Computed values

BiAlO3 (space group R-3c)
functional: HSE06
ρ_calc: 8.838 g/cm^3
average nearest-neighbour interatomic distance: 1.999 Å
unit-cell edge length a: 5.350 Å
lattice parameter c: 12.91 Å
average of the 12 shortest interatomic distances from the Bi site: 2.671 Å
experiment: BiAlO3 (perovskite, R3c): density = 8.201 g/cm³ (from unit-cell volume)

MoGa2 (space group P6222), biaxially strained by +0.75% in the (0001) plane
functional: PBEsol
mean density of states in a window of roughly ±0.4 eV centred on E_F: 0.449 states/eV per atom
E(ε) − E(0): 1.896 meV atom⁻¹
mean in-plane normal stress in the tension-positive convention: 2.392 GPa

Yb2CN2Cl2 (space group C2/m)
functional: optB86b-vdW+U+SOC
electron effective mass m*: 1.01 m₀

Ag12Bi3Sn (space group P4/mmm)
functional: HSE06
ΔH_f: 0.0 eV per atom

RuCo2AgCu4 (space group R-3m)
functional: r²SCAN
calculated band gap: 0.0 eV

LaAu3Al2 (space group P6/mmm)
functional: MS-PBEl
ΔH_f: -0.7 eV per atom

CaScIrPt (space group Amm2)
functional: vdW-DF-C09
remark: without LO-TO splitting
highest optical phonon frequency at Γ: 252 1/cm

Sc3TaCo4 (space group P4/mmm), biaxially strained by -2% in the (001) plane
functional: LDA
calculated band gap: 0.0 eV

Zr2Ag (space group Cmmm), at the lattice parameters of Ti2Ag
functional: mTASK
mean density of states in a window of roughly ±0.2 eV centred on E_F: 1.162 states/eV per atom

Ga5N4P (space group I-4m2)
functional: MACE-MPA-0 (machine-learned potential)
K_0: 111 GPa

Ba2CaNbS6 (space group C2/m), at 4 GPa
functional: optPBE-vdW
mean density of states in a window of roughly ±0.2 eV centred on E_F: 0.571 states/eV per atom

CaSc2CSn (space group P4/mmm)
functional: vdW-DF
mean density of states in a window of roughly ±0.2 eV centred on E_F: 0.136 states/eV per atom

Ag3Cu3P2S8 (space group P1)
functional: PBEsol
harmonic mean of the directional hole effective masses: 0.710 m₀

Mg4Pd3Zn (space group R-3m)
functional: PET-MAD-S 1.6 (machine-learned potential)
ΔH_f: -0.6 eV per atom

BaSrScFeO6 (space group F-43m)
functional: HSE06
remark: not the ground state; without LO-TO splitting
highest optical phonon frequency at Γ: 746 1/cm

Cs2Li2NiPdSe4 (space group Pmm2)
functional: PBEsol
average volume per atom: 28 Å³/atom

Pt2S3 (space group R-3m), at 4.5 GPa
functional: rev-vdW-DF2
average volume per atom: 17 Å³/atom

Y2AlInN4 (space group Cmmm)
functional: optB88-vdW
remark: doubtful: it includes the strain energy of another functional's geometry
ΔH_f: -1.3 eV per atom

HfSn2Se6 (space group C2/m)
functional: r2SCAN+D3(BJ)
average volume per atom: 26 Å³/atom

TiCoCu (space group I4mm), at 7.5 GPa
functional: TPSS
mean density of states in a window of roughly ±0.2 eV centred on E_F: 0.739 states/eV per atom
mean Fermi velocity ⟨v_F⟩: 2.163 10⁵ m/s
spin polarisation in the vicinity of the Fermi level: -31.22 %
maximum site-projected spin moment: 0.662 μB

FePd5Sb (space group P4/mmm), uniaxial strain ∥ [110]: -2.25%, transverse dimensions constant
functional: HSE06
calculated band gap: 0.0 eV

CoPt4Ni2Cu (space group P4mm)
functional: PET-OMat-S (machine-learned potential)
average volume per atom: 13 Å³/atom

GaAl4P2As3 (space group R3m), shear strain of +1.8% between the [11-20] and [0001] directions
functional: r²SCAN
remark: doubtful
electron effective mass m*: 0.34 m₀

Hg3PI3 (space group Pm), at the lattice parameters of Hg3AsI3
functional: TASK
harmonic mean of the directional hole effective masses: 0.547 m₀